alpha-quartz SiO2 [P3221], F on O's site next to F on O's site / HSE06 (remark: the host may rearrange around F_O(0)) / E_b (energy released on pairing) for neutral defects: 3.58 eV
Zr2Au [I4/mmm, No. 139], (101) surface, Au-terminated, with Zr beneath / r²SCAN / work function: 4.19 eV
hexagonal lanthana, germanium substitutional on lanthanum / HSE06 / (+1/-1) CTL above the VBM: 3.39 eV / (+1/-1) CTL below the CBM: 1.92 eV / (-1/-3) CTL above the VBM: 4.49 eV / (-1/-3) CTL below the CBM: 0.81 eV
AgCd2AlO4 [I-42m], (110) surface, ending in AgAlO2 over O, from the bulk band edges / r²SCAN / VBM depth below vacuum: 5.70 eV
Co(OH)2 (cobalt(II) hydroxide) [C2/m, No. 12], (110) surface, OH-terminated, with Co beneath / r2SCAN+U+rVV10 / magnetic moment within the atomic spheres of the uppermost Co atoms: 2.57 Bohr magnetons
BaAgTeF [P4/nmm, No. 129], silver-on-barium antisite defect / HSE06 / (0/-1) CTL above the VBM: 0.07 eV / (0/-1) CTL below the CBM: 2.45 eV
CuScOSe [P4/nmm], (101) surface, ending in Sc over CuO / r²SCAN / Sc surface-atom displacement along the outward normal, referenced to the slab center: -0.25 Å
Ga8SbAs7 [F-43m, No. 216], chromium substitutional on gallium, crystallographic site 16e, x/a = 0.13, y/b = 0.13, z/c = 0.13 / HSE06 / 300 K emission peak width (FWHM) for capture of a VBM hole by the -1 charge state: 0.20 eV
Cu2CdSiSe2S2 [C2, No. 5], fluorine substitutional on sulfur, growth conditions giving the lowest defect formation energy / r2SCAN with HSE06 band edges / defect formation energy E^f for a mid-gap Fermi level: 1.49 eV
InSbS3 [Pnma, No. 62], vacancy on the antimony sublattice, growth conditions giving the lowest defect formation energy / r2SCAN+rVV10 with HSE06 band edges (remark: further charges may be stable) / E_form at the VBM (q = +3): -0.45 eV / E_form at the VBM (q = +1): 0.47 eV / E_form at the VBM (q = 0): 2.01 eV / E_form at the VBM (q = -1): 2.59 eV / E_form at the VBM (q = -2): 4.10 eV / E_form at the VBM (q = -3): 4.91 eV
ferroelectric orthorhombic zirconium dioxide, nickel substitutional on zirconium / HSE06 / (+2/-1) CTL above the VBM: 1.12 eV / (+2/-1) CTL below the CBM: 4.39 eV / (-1/-2) CTL above the VBM: 1.27 eV / (-1/-2) CTL below the CBM: 4.24 eV / (-2/-3) CTL above the VBM: 5.07 eV / (-2/-3) CTL below the CBM: 0.44 eV
alpha-magnesium sulfate, (111) surface, terminated by a half-occupied layer of Mg, with O, 2 O, S and MgO beneath, from the bulk band edges / r²SCAN / VBM depth below vacuum: 8.39 eV
Fe6GaAl [P4/mmm, No. 123], (001) surface, FeGa-terminated, with 2 Fe beneath / r²SCAN / work function: 4.57 eV
beta-gallium(II) sulfide [P6_3/mmc, No. 194], nitrogen substitutional on sulfur, growth conditions giving the lowest defect formation energy / r2SCAN+rVV10 with HSE06 band edges / E_form at the VBM (q = 0): 2.10 eV / E_form at the VBM (q = -1): 2.72 eV
Ni5Ga3 [Cmmm], (010) surface, ending in Ni3Ga over Ga / r²SCAN / work function: 4.64 eV
MgZnSe2 [I-42d], interstitial Mg, in the growth that favours it most / r2SCAN+rVV10 with HSE06 band edges / defect formation energy E^f for a mid-gap Fermi level: 1.59 eV
rock-salt sodium chloride, chlorine vacancy (V_Cl) diffusion, singly positive / RPA+ on r2SCAN's orbitals / E_mig for a single NN jump of 3.97 Å: 0.81 eV
Ba7Nb(BO3)6 [R-3, No. 148], (10-10) surface, terminated by 2 O, with BaB2O beneath / r²SCAN / magnetic moment within the atomic spheres of the uppermost Nb atoms: 0.37 Bohr magnetons
Ba3Ta1.25Nb3.75O15 [P4/mbm, No. 127], statistically disordered mixed crystal / r²SCAN / ΔH_f: -3.16 eV atom⁻¹
Zn2TaN3 [Cmc2_1, No. 36], zinc-on-nitrogen antisite defect, site 4a: 0 0.35 0.86 / HSE06 (remark: further charges may be stable) / (0/-1) CTL above the VBM: 2.61 eV / (0/-1) CTL below the CBM: 0.88 eV / (-1/-2) CTL above the VBM: 3.43 eV / (-1/-2) CTL below the CBM: 0.06 eV
Sr3WO6 (tristrontium tungstate) [R-3, No. 148], lithium substitutional on strontium / r2SCAN with HSE06 band edges / unpaired-spin count for q = +1: 0.00 / unpaired-spin count for q = 0: 1 / unpaired-spin count for q = -1: 0.00
Zr3TeCl7 [P3m1, No. 156] / r2SCAN+rVV10 / energy above the ground-state hull: 5 meV atom⁻¹ / energy of cohesion: 4.65 eV atom⁻¹ / density: 3.53 g/cm3 / ΔH_f (incl. SOC): -1.955 eV atom⁻¹
La(H2PO2)3 (lanthanum hypophosphite) [P-1, No. 2], (001) surface, H2P-terminated, with O beneath / r²SCAN / P surface-atom displacement along the outward normal, referenced to the slab center: -0.08 Å
BaCuSF (barium copper sulfur fluoride) [P4/nmm, No. 129], manganese substitutional on copper / HSE06 / (+1/0) CTL above the VBM: 2.31 eV / (+1/0) CTL below the CBM: 0.46 eV